At the r²SCAN level, Sn$_{2}$InAu in R3m shows a cell parameter a of 4.372 angstrom, a lattice parameter c of 19.30 angstrom, a ρ of 8.563 g/cc, a mean nearest-neighbour distance of 2.893 angstrom and a shortest interatomic contact of 2.793 angstrom.
At the PET-OMat-S (machine-learned potential) level, B substituting for C (next to 3 Mo and 3 Ti) in TiMo3C2N2 in P3m1 (1 in 8) shows an energy of substitution of 0.9 eV.